DFT results

* gas-phase ion-pair formation e⁻ + SeH(tBu) → Se(tBu)⁺ + H⁻ + e⁻: ωB97M-V//ωB97X-D3(BJ) (remark: not checked against measurements) thermochemical threshold energy at 0 K 10.83 eV
* NbSi2 (space group P6222), Ti on Nb's site: DFT (r2SCAN) (remark: not checked against measurements) formation energy relative to that of Ti's most stable site (extreme Nb-rich limit, where a native defect costs no energy) 1.03 eV, formation energy relative to that of Ti's most stable site (extreme Si-rich limit, where a native defect costs no energy) 0.00 eV, formation energy relative to that of Ti's most stable site (chemical potentials midway between their two extremes) 0.00 eV
* otherwise H-covered Si(001)-2×1, band of the antisymmetric deformation of SiH3 bonded to Ge (2 modes per cell) at the reacting site after the step SiH3Cl(g) → SiH3* + Cl* (at neighbouring atoms of two dimers in one row (bare Ge and bare Ge)), 2.4 nm² cell: rev-vdW-DF2 (remark: the product may have lower forms) harmonic wavenumber (intensity-weighted mean) 903 cm-1
* RuCp2 adsorbed on β-Si3N4(0001) with 6.0 OH and 6.0 NH per nm², adsorbed as the whole molecule, 0.67 per square nanometre: CCSD(T)-corrected RPA+rSE//r2SCAN+rVV10 (remark: not checked against measurements; the cluster correction is less sure than usual; the surface is metastable, as it has a lower form) adsorption energy (negative if bound) -0.50 eV
* the gas-phase protolysis Cu(acac)2 + HI → Cu(acac)I + Hacac, Hacac: acetylacetone (enol), acac: acetylacetonate: transition-state theory with Eckart tunneling on ωB97M-V//ωB97X-D3(BJ) (remark: this method missed its lab check on rates; overstated, as the saddle lies below the reactants) log10 of the rate constant in cm³ molecule⁻¹ s⁻¹ (100 °C, high-pressure limit) -13.9, log10 of the rate constant in cm³ molecule⁻¹ s⁻¹ (200 °C, high-pressure limit) -13.9, log10 of the rate constant in cm³ molecule⁻¹ s⁻¹ (300 °C, high-pressure limit) -13.9, log10 of the rate constant in cm³ molecule⁻¹ s⁻¹ (400 °C, high-pressure limit) -13.9
* gas-phase reaction RhCp(CO)(N2) → RhCp(N2) + CO: a collision-limit estimate on r2SCAN-D4//PBE0-D3(BJ) (remark: not checked against measurements) log10 of an upper bound on the high-pressure rate constant in s⁻¹ (200 °C) -7.4, log10 of an upper bound on the high-pressure rate constant in s⁻¹ (300 °C) -2.8, log10 of an upper bound on the high-pressure rate constant in s⁻¹ (400 °C) 0.4
* second transition state in the aqueous cleavage of the Sn-O bond of Sn(OH)3-OGa(OH)2(H2O) (a cluster model of an oxide of In, Ga, Zn or Sn, such as IGZO or ITO) by F⁻, 3 further explicit waters, etchant at 1 mol/L, a path on which the metal first binds the new group; at this point: Sn-O breaks: ωB97M-V/SMD//B3LYP-D4 Sn-O Wiberg bond order (bond to the leaving group) 0.06, intrinsic atomic orbital charge on the central Sn 1.98 e, intrinsic atomic orbital charge on the leaving O -0.93 e
* Rh2Si (space group #62), off-center substitutional C at the Rh site, Rh (4c), 1NN: Si, 2.39 Å: RPBE + defect scattering theory (remark: not checked against measurements; a host atom left its site as it relaxed) residual resistivity in the dilute limit (averaged over directions) 85.1 μΩ cm per at.%
* gas-phase dissociation ZnMe(NMe2)⁻ → Zn(NMe2)⁻ + CH3: ωB97M-V//ωB97X-D3(BJ) (remark: not checked against measurements; the ion is at best metastable) dissociation energy at 0 K 1.53 eV
* bilayer heterojunction with a PtSe2 top layer and a polar CuInP2Se6 bottom layer, commensurate √3×√3/1×1 stack, 30° relative rotation, matching strain applied to the polar layer, its dipole moment directed away from PtSe2, which faces its copper-free side: r2SCAN+rVV10 (remark: not checked against measurements) valence band maximum relative to the vacuum above (at 0.73 of the way from Γ to M in the supercell's folded zone) -5.947 eV, share of the valence band maximum on layer 1 from the bottom 14 %, share of the valence band maximum on layer 2 from the bottom 86 %, conduction band minimum relative to the vacuum above (at Γ in the supercell's folded zone) -4.659 eV, share of the conduction band minimum on layer 1 from the bottom 97 %, share of the conduction band minimum on layer 2 from the bottom 3 %
* Li2AgAl (space group #216): RPBE + Boltzmann transport with electron-phonon scattering (remark: the same calculation in r2SCAN missed its lab check) phonon-limited resistivity at 295 K 7.41 μΩ cm, electron mean free path at 295 K, as ρλ over the phonon-limited resistivity 12.4 nm
* H-passivated GaN(0001), reaction NH3(g) + H* → NH2* + H2(g) (exchange with a surface group; the molecule's H atom bonds to the surface group's H atom, and the rest of the molecule stays on the surface) at a surface Ga atom, H coverage of 3/4 monolayer, surface supercell of 1.05 nm²: transition-state theory on RPBE//r2SCAN+rVV10 (remark: not checked against measurements) log10 of the rate of crossing the barrier in s⁻¹ (from the gas at 1 Torr, per free site, 700 °C) 2.0, log10 of the rate of crossing the barrier in s⁻¹ (from the gas at 1 Torr, per free site, 900 °C) 2.4, log10 of the rate of crossing the barrier in s⁻¹ (from the gas at 1 Torr, per free site, 1100 °C) 2.8, log10 of the rate constant of crossing the barrier in s⁻¹ (from the adsorbed state, 700 °C) 6.6, log10 of the rate constant of crossing the barrier in s⁻¹ (from the adsorbed state, 900 °C) 7.9, log10 of the rate constant of crossing the barrier in s⁻¹ (from the adsorbed state, 1100 °C) 8.8
* amorphous SiOCN with 11% H (modelled as Si40O40N18C10H14), reaction Si-N + H2 → Si-H + H-N of one molecule with one Si-N bond, at one 1.71 Å bond picked as typical, with the attacked Si bonded to 1 O and 3 N, and the leaving N to 3 Si at angles of 117° and 135° to the bond: r2SCAN+rVV10 (remark: the glass is a bond-switching model; the attacked bond doesn't fully break) computed gap of the cell at Γ (in the product) 4.30 eV
* monolayer MoS2 with 11.5 H per nm² adsorbed, lateral cell area of 1.40 nm²: r2SCAN+rVV10 (remark: a rebuilt layer, which a real surface needn't reach) shift of the vacuum level from the unmodified surface (against the potential deep in the slab) -0.40 eV
* subsurface O_i beneath Al/Sc-terminated Al3Sc(111), 1.1 O nm⁻², minimum-energy site for 2.15 Å ≤ depth ≤ 4.3 Å: r2SCAN+rVV10 on rescaled rev-vdW-DF2 geometries (remark: the same calculation in rev-vdW-DF2 missed its lab check on pure metals) absorption energy (O taken from gaseous H2O minus H2, negative if exothermic) -0.83 eV, energy relative to O on the surface 1.53 eV
* Ga2O3 with an amorphous structure, Ga atom (neighbours O at 1.80, 1.87, 1.89 and 1.90 Å; nearest metal Ga at 2.94 Å; 2.37 Å from the defect) at interstitial H (charge +1; as a hydroxyl; nearest metals Ga at 2.4 Å, Ga at 2.6 Å, Ga at 2.6 Å, Ga at 3.1 Å and Ga at 3.4 Å): LAK on r2SCAN geometries (remark: such values missed their lab check; a learned potential made the glass; includes a lasting rearrangement of the glass) quadrupole coupling C_Q of ⁷¹Ga -23.6 MHz, field-gradient asymmetry η 0.28
* hydrogen-terminated Si(001)-2×1 surface, reaction Si3H8(g) + H* → SiH3* + Si2H6(g) (exchange with a surface group; the molecule's Si atom gives one of its own H atoms to the leaving group, and takes the surface's) at a surface Ge atom next to Ge, 2.36 nm² slab cell: r2SCAN+rVV10 lower bound on the transition state's imaginary frequency 79 cm-1
* amorphous indium-gallium oxide (3:1 In:Ga), Ga atom (bonded to 4 O; 3.35 Å from the defect) at an O vacancy holding one H (charge +1; as H on metal; the missing O was bonded to 2 In and 2 Ga; nearest metals Ga at 2.0 Å, In at 2.1 Å, Ga at 2.3 Å, In at 2.7 Å and Ga at 3.3 Å): LAK on r2SCAN geometries (remark: such values missed their lab check; a learned potential made the glass; the sign means little, as η is near 1) quadrupole coupling C_Q of ⁷¹Ga -11.9 MHz
* Cl⁻ formation from gas-phase CCl2Br⁻ by neutral loss of CClBr: ωB97M-V//ωB97X-D3(BJ) (remark: not checked against measurements) dissociation energy at 0 K 1.43 eV
* gaseous Ti(O)H2, name: dihydridooxotitanium: ωB97M-V//ωB97X-D3(BJ) (remark: not checked against measurements) vertical ionization energy 10.76 eV, vertical electron affinity 1.34 eV, adiabatic electron affinity 1.80 eV, anion vertical detachment energy 2.13 eV
* aqueous Si-Br bond breaking on post-halogen-etch Si (Si(SiH3)3-Br cluster) with NH3 as the attacking species, with 3 extra explicit water molecules and 1 M etchant, via an associative route: ωB97M-V/C-PCM//B3LYP-D4 (remark: this method missed its lab check; no saddle was found, so a constrained structure stands in for it) Gibbs energy of the second transition state relative to the separated reactants (Si-Br breaks, 25 °C) 18.2 kJ/mol
* pair of neutral Cu and Sb atoms in vacuum, lowest-energy state found, classical scattering from the repulsive branch, as a function of c.m. collision energy: scalar-relativistic r2SCAN (remark: not checked against measurements) momentum-transfer cross section (at 100 eV) 4.35 Å², momentum-transfer cross section (at 300 eV) 2.82 Å², momentum-transfer cross section (at 1000 eV) 1.54 Å², momentum-transfer cross section (at 3000 eV) 0.817 Å²
* clean (0001) face of Al2O3 in the alpha phase, C atom (in CH3; bonded to 3 H, and to Al of the surface) of reacted SiMe3(OH) (split into C2H7OSi (on Al and O) and CH3 (on Al)), surface coverage 0.73 nm⁻²: HSE06 ΔSCF on r2SCAN+rVV10 geometries (remark: not checked against measurements; other products may be lower) core-level C 1s binding-energy shift (relative to C bonded to 3 H and Si in gaseous SiMe3(OH)) -1.75 eV
* the gas-phase dissociative ionization e⁻ + BCl3(thf) → BCl3 + THF⁺ + 2 e⁻, thf: tetrahydrofuran: B2GP-PLYP-D3(BJ)//ωB97X-D3(BJ) (remark: not checked against measurements) thermochemical threshold energy at 0 K 10.09 eV
* organosilica glass (SiCOH) with equimolar CH3 and Si (model composition Si22C22O33H66), reaction Si-O + H2O → Si-OH + H-O of one molecule with one Si-O bond, at one 1.65 Å bond selected for low transition-state and product energies, attacked Si coordinated by 3 O and 1 C, leaving O by 2 Si, Si–O–Si angle 128°: PBE0-D3(BJ) on r2SCAN+rVV10 geometries (remark: not checked against measurements; the glass is a bond-switching model) energy of the molecule beside the bond before it reacts (relative to the free gas and the empty glass) -0.36 eV
* bare Cu(100) substrate, ordered monolayer of the sulfonic acid C18H38O3S (R-SO3H → RSO3* + ½ H2, R = octadecyl), grafting density 5.26 molecules/nm², 2 per simulation cell: optB88-vdW on rev-vdW-DF2 geometries (remark: this kind of calculation missed its lab check; such changes were mostly too negative; noisy by about 0.05 eV) change in work function on coating -0.59 eV
* intact N2 molecule in the interstitial space of amorphous In–Ga–Zn oxide (In/Ga/Zn = 5/1/6), at a site beside a void where it rests at charge 0 as an N2 molecule, with N bonded to Zn at 2.42 Å, and N bonded to Zn at 2.36 Å, Fermi level at the conduction band minimum, against N2 gas: HISS (remark: a learned potential made the glass; not checked against measurements; without dispersion; one site in one model; includes a lasting rearrangement of the glass) formation energy (charge 0) 1.80 eV
* gas-phase reaction SiF4(NH2Me) → SiF4 + MeNH2: ωB97M-V//PBE0-D3(BJ) (remark: not checked against measurements) bond dissociation enthalpy at 298 K 50.7 kJ/mol, Gibbs energy of reaction at 298 K and 1 bar 6 kJ/mol, Gibbs energy of reaction at 500 K and 1 bar -26 kJ/mol, Gibbs energy of reaction at 700 K and 1 bar -56 kJ/mol
* an O vacancy holding one H in amorphous In-Zn oxide (In:Zn = 5:1), charge +1, with H bonded to Zn at 1.74 Å, In at 2.00 Å, and 2.80 Å from the nearest O: DFT (r2SCAN) (remark: a learned potential made the glass; this method's wavenumbers just missed their lab check) highest harmonic wavenumber of H 1211 cm-1, Bader charge of H -0.47 e
* loss of the cyclo-CCHCHCHCH ligand from Rh(cyclo-CCHCHCHCH)(C2H4)2* to the Rh(111) surface, leaving Rh(C2H4)2*: optB88-vdW//rev-vdW-DF2 (remark: this method puts whole depositions too far uphill) reaction energy (each species adsorbed separately) 0.51 eV
* rutile TiO2 supercell (8 formula units) containing 1 oxygen vacancy and 2 La substituting for Ti, (101) film with in-plane lattice fixed to SnO2, most favorable arrangement found, P1 symmetry, in the ideal rutile frame, one domain, fixed-cell response at 0 K: DFT-PBEsol (remark: the same calculation in r2SCAN+rVV10 missed its lab check; the rutile cell is probably only metastable; the rutile cell is partly reconstructed; for one orientation of the dopants; undoped rutile TiO2 comes out much too soft) permittivity between fields of ±1 MV/cm (normal to the film) 30.5, polarization induced by 1 MV/cm (normal to the film, in the stiffer sense) 2.60 μC/cm², energy density stored at 1 MV/cm (normal to the film, in the stiffer sense) 1.30 J/cm³
* wurtzite-structure AlN containing 8.33 at.% calcium and 8.33 at.% hafnium relative to total cations, (0001) film, +1% biaxial strain, one Al40Ca4Hf4N48 SQS, single-domain: DFT (r2SCAN) (remark: not checked against measurements) piezoelectric constant e33 1.91 C/m², piezoelectric constant e31 -0.57 C/m², piezoelectric constant e15 -0.26 C/m², piezoelectric constant e31,f of a clamped film -1.38 C/m²